Calculations on the elementary step CCCCC* → CCCC* + C* on Al3Ti(110) with Al termination with rev-vdW-DF2 yield a r‡(C–C), breaking bond of 2.41 Å, a ν‡ (magnitude of the imaginary frequency, fixed slab) of 52 cm-1, a net Bader charge of the adsorbate at the transition state of -6.50 e and a zero-point energy contribution to the forward activation barrier of -0.06 eV.